{"compound": "GeSi5N8", "space_group": "I-4", "system": "+1.5% biaxial strain in the (100) plane", "method": "GFN1-xTB (tight binding)", "strain energy [meV per atom]": 4.163, "average of the two in-plane principal stresses (tension taken as positive) [GPa]": 4.147}
{"compound": "Ge2BiSbTe5", "space_group": "Cm", "system": "-0.8% biaxial strain in the (001) plane", "method": "DFT-PBEsol", "strain energy [meV per atom]": 1.351, "average of the two in-plane principal stresses (tension taken as positive) [GPa]": -0.840}
{"compound": "HfCl4", "space_group": "P2/c", "system": "+6.75% shear strain between [010] and [001]", "method": "DFT (LDA)", "strain energy [meV per atom]": 4.875, "τ [GPa]": 0.955}
{"compound": "Li2LuCl5", "space_group": "I4/m", "system": "-1.5% uniaxial strain along [110]", "method": "WC", "strain energy [meV per atom]": 0.401, "σ_uniaxial (tensile > 0) [GPa]": -0.380}